Computed values

We ran r2SCAN on Ti3TaAl2N2 (P-3m1, #164) and found that its V/N is 13.2 A^3/atom. When Sr2ScRuO6 (P4/mmm, #123) is calculated with PBEsol, the V/N is 12.6 A^3/atom. When RbYS2 (R-3m, #166) (+1.2% shear deformation between [11-20] and [0001]) is calculated with PBEsol, the energy relative to the unstrained structure is 0.337 meV atom⁻¹ and the shear component of the stress tensor is 0.341 GPa. We ran LDA+SOC on Mg2Sc3MnS8 (R-3m) and found that its calculated band-gap energy is 0.00 eV. We ran r2SCAN+rVV10 on Ni3P2 (P-4m2, #115) (+3% uniaxial deformation along [100]) and found that its density of states within about 0.2 eV of the Fermi energy is 0.717 states/eV per atom, its energy relative to the unstrained structure is 3.055 meV atom⁻¹ and its σ (uniaxial, tension positive) is 2.425 GPa. When Pb5SnS5Te (P3m1, #156) is calculated with r2SCAN+rVV10, the lattice parameter a is 4.135 Å, the length of lattice vector c is 22.87 Å, the mass density is 7.074 g/cm3, the mean NN distance is 2.870 Å, the shortest Sn–neighbor distance in the first coordination shell is 3.011 Å and the maximum first-shell Sn–neighbour separation r_max is 3.174 Å. We ran DD-r2SCANH on CO2-III (Cmce, #64) (at 4 GPa) and found that its calculated minimum direct energy gap is 12.57 eV. When Ga8N2AsP3Sb2 (C2, #5) is calculated with SCAN (remark: doubtful: it includes the strain energy of another functional's geometry), the formation energy is -0.26 eV per atom. When La4Al2O (I4/mmm) (+3.6% shear strain between [110] and [001]) is calculated with r2SCAN+D4+SOC, the density of states within about 0.2 eV of the Fermi energy is 0.703 states/eV per atom. We ran PBEsol on SrAuAs (P-6m2, #187) (under biaxial strain of +1.6% in the (0001) plane) and found that its density of states within about 0.2 eV of the Fermi energy is 0.071 states/eV per atom, its energy relative to the unstrained structure is 7.048 meV atom⁻¹ and its mean in-plane normal stress in the tension-positive convention is 2.933 GPa. We ran r2SCAN on Ni3Ag2In (C2, #5) and found that its density of states within about 0.2 eV of the Fermi energy is 0.768 states/eV per atom. When Ta2Se3 (P2_1/m, #11) (under biaxial strain of -1.5% in the (100) plane) is calculated with HISS, the V/N is 19.5 A^3/atom. When Pd4CuAu (C2/m, #12) is calculated with BEEF-vdW, the calculated band-gap energy is 0.00 eV. When SrB2PtO6 (R-3, #148) is calculated with LAK, the calculated minimum direct energy gap is 2.955 eV. When In6PSb5 (Pmmm, #47) is calculated with HSE06, the calculated band-gap energy is 0.00 eV. We ran HSE06 on PuCl3 (P6_3/m, #176) and found that its largest local magnetic moment (spin contribution) is 4.976 Bohr magnetons. When LiCuAlGaSe4 (Aem2, #39) is calculated with r2SCAN (remark: doubtful), the orientationally averaged effective hole mass (harmonic average) is 0.673 m₀. When Nb4B2PtSe (P-6m2) is calculated with MACE-MPA-0 (machine-learned potential), the V/N is 15.0 A^3/atom. We ran rev-vdW-DF2 on HfZr2Se6 (P-31c) and found that its V/N is 25.2 A^3/atom. We ran PET-OMat-S (machine-learned potential) on CeSc2In3 (P4/mmm, #123) (remark: without LO-TO splitting) and found that its ω_max(Γ) is 192 cm⁻¹. We ran r2SCAN+D3(BJ) on TiPt2S3Se3 (P3m1) (+0.8% biaxial strain in the (0001) plane) and found that its calculated band-gap energy is 0.21 eV. We ran HSE06 on zinc-blende MgSe (F-43m, #216) (+1.12% shear deformation between [001] and [110]) and found that its calculated band-gap energy is 3.57 eV. Experiment gives unstrained MgSe (zinc blende, F-43m) a band gap of 4.05 eV (300 K). We ran r2SCAN on Sc4BiTe3 (Pmmm, #47) and found that its V/N is 26.0 A^3/atom. We ran AM05 on Cd2Hg2ZnTe5 (I-4m2, #119) and found that its formation energy is -0.27 eV per atom. When Ca2LaBiO6 (R-3) is calculated with HSE06, the calculated minimum direct energy gap is 4.334 eV. We ran vdW-DF-cx on Re4Fe2PtNi3 (P4mm, #99) (remark: doubtful: it includes the strain energy of another functional's geometry) and found that its formation energy is 0.13 eV per atom. We ran r2SCAN+rVV10 on NiPtO4 (P-3m1) and found that its calculated band-gap energy is 0.36 eV. We ran AM05 on Sn2Cd3SeTe4 (Cm) and found that its orientationally averaged effective hole mass (harmonic average) is 0.606 m₀. We ran rVV10 on C6H6BrNO (P21) and found that its formation energy is -0.22 eV per atom. When HfSn2SiO8 (Pmmn) is calculated with PBEsol, the V/N is 11.1 A^3/atom. When GaBAl3O8 (Cm, #8) is calculated with r2SCAN, the V/N is 9.5 A^3/atom. When 2H delafossite CuAlO2 (under biaxial strain of +0.5% in the (10-10) plane) is calculated with rigid-ion Morse (force field), the energy relative to the unstrained structure is 0.813 meV atom⁻¹ and the mean in-plane normal stress in the tension-positive convention is 2.621 GPa.